- rhombohedral TaLiO3 in R3c, rhombohedral, LiNbO3-type, uniaxial compression along [0001], other stress components relaxed: r²SCAN (remark: past the first instability in r2SCAN) shortest Ta-O distance (among the unstrained crystal's neighbours, at the highest stress) 1.94 Å, longest Ta-O distance (among the unstrained crystal's neighbours, at the highest stress) 2.11 Å, shortest Li-O distance (among the unstrained crystal's neighbours, at the highest stress) 1.93 Å, longest Li-O distance (among the unstrained crystal's neighbours, at the highest stress) 1.97 Å
- gaseous TaO2(OH)⁺, doublet, cation of: hydroxodioxotantalum: ωB97X-D3(BJ) shortest Ta-O distance (center to ligand) 1.689 Å, longest Ta-O distance (center to ligand) 1.864 Å, smallest O-Ta-O angle 98 degrees, largest O-Ta-O angle 109 degrees
- gaseous Ta(OMe)5, name: pentamethoxotantalum: ωB97X-D3(BJ) shortest Ta-O distance (center to ligand) 1.897 Å, longest Ta-O distance (center to ligand) 1.920 Å, smallest O-Ta-O angle 86 degrees, largest O-Ta-O angle 173 degrees
- gaseous Ta(OMe)5⁺, doublet, cation of: pentamethoxotantalum: ωB97X-D3(BJ) shortest Ta-O distance (center to ligand) 1.833 Å, longest Ta-O distance (center to ligand) 2.326 Å, smallest O-Ta-O angle 78 degrees, largest O-Ta-O angle 179 degrees
- gaseous TaO2F⁺, doublet, cation of: fluorodioxotantalum: ωB97X-D3(BJ) shortest Ta-O distance (center to ligand) 1.687 Å, longest Ta-O distance (center to ligand) 1.838 Å, Ta-F distance 1.830 Å, smallest F-Ta-O angle 107 degrees, largest F-Ta-O angle 108 degrees, O-Ta-O angle 97 degrees
- gaseous Ta(O)H(OiPr)2⁻, doublet, anion of: hydridodiisopropoxooxotantalum: ωB97X-D3(BJ) (remark: the ion is at best metastable) shortest Ta-O distance (center to ligand) 1.758 Å, longest Ta-O distance (center to ligand) 2.011 Å, Ta-H distance (center to ligand) 1.836 Å, smallest H-Ta-O angle 88 degrees, largest H-Ta-O angle 129 degrees, smallest O-Ta-O angle 103 degrees
- gaseous Ta(OEt)4, name: tetraethoxotantalum: ωB97X-D3(BJ) shortest Ta-O distance (center to ligand) 1.899 Å, longest Ta-O distance (center to ligand) 1.915 Å, smallest O-Ta-O angle 92 degrees, largest O-Ta-O angle 146 degrees